formula  space group  system  functional  E_vac − E_CBM [eV]  experiment
ZnO (10-10)  -  slab thickness = 8.4 Å  HSE06@PBE  4.57  electron affinity 4.6 eV (single crystal, (10-10) face, sputtered and annealed, extrapolated to time zero after annealing, ARUPS)
HgZnO2 (11-20)  P3m1  slab thickness = 5.1 Å  PBE0+D3(BJ)  3.88  -
BP  P6_3/mmc  nanosheet, 2-layer-thick film  HSEsol  4.75  -
BN  P-6m2  nanosheet, 3-layer-thick film  r2SCAN  1.06  BN (cubic, F-43m): electron affinity -0.3 eV
HfSnO4  -  (010) film, about 7 Å thick ({100} on the underlying tetragonal axes), with Se for the outermost O  HSE06@PBE  4.85  -
PbI2 (001)  P4_2/mnm  slab thickness = 7.1 Å  HSE06@PBE  3.76  -
beta-NaS (11-20)  -  slab thickness = 8.9 Å  PBE  2.31  -
Ga2PAs (11-20)  P3m1  slab thickness = 3.9 Å  PBE+D3(BJ)  3.63  -
InAlCTe (11-20)  R3m  slab thickness = 7.7 Å  LDA  3.94  -
CdSnCl4  C2/m  nanosheet, 1-layer  HSE06@PBE  3.42  -
SnSiO4 (110)  I4_1/amd  slab thickness = 11.6 Å  r2SCAN  6.00  -
AlTaO4 (110)  C2/m  slab thickness = 7.2 Å  PBE  3.20  -